PET-OMat-S (machine-learned potential) run on Mg3Zn2S2Te3 (Imm2, #44) finished: isotropic shear modulus μ (Hill approximation) = 17.18 GPa, E_VRH = 45.56 GPa, Poisson's ratio (Hill) = 0.326, longitudinal sound velocity vl (polycrystalline) = 4.144 km s⁻¹, speed of sound (shear waves, polycrystal) = 2.106 km s⁻¹, elastic Debye temperature θD = 231.7 K
SevenNet-l3i5 (machine-learned potential) run on Sc2SbS (R-3m), on the lattice of Sc2BiS finished: isotropic shear modulus μ (Hill approximation) = 26.99 GPa, E_VRH = 72.78 GPa, C11 = 111.3 GPa, C12 = 49.21 GPa, C13 = 70.07 GPa, C33 = 128.2 GPa
SevenNet-l3i5 (machine-learned potential) run on KSbF6 (R-3) finished: isotropic shear modulus μ (Hill approximation) = 5.48 GPa, E_VRH = 14.49 GPa, C11 = 23.84 GPa, C12 = 12.58 GPa, C13 = 6.88 GPa, C33 = 22.72 GPa
EAM (force field) run on MoAg7 (I4/mmm, #139) (remark: not the ground state) finished: isotropic shear modulus μ (Hill approximation) = 31.98 GPa, E_VRH = 86.68 GPa, maximum zone-centre phonon frequency ω_max of the modelled cell = 185.2 cm^-1, Poisson's ratio (Hill) = 0.355, longitudinal sound velocity vl (polycrystalline) = 3.719 km s⁻¹, speed of sound (shear waves, polycrystal) = 1.762 km s⁻¹